| Formula | Space group | Theory | Result |
|---|---|---|---|
| SrIr₂GaSn | P4/nmm, no. 129 | r²SCAN | Ga NQCC (absolute value) 8.53 MHz; highest pure quadrupole resonance frequency of gallium 4.26 MHz; electric field gradient V_zz at Sn -5.49 ×10²¹ V/m²; quadrupole asymmetry parameter for tin 0.00 |
| Ba₃Zn₂Sb₄ | C2/m, no. 12 | r²SCAN+rVV10 | average Bader charge of Ba 1.26 e; average Bader charge of Zn 0.18 e; average Bader charge of Sb -1.04 e |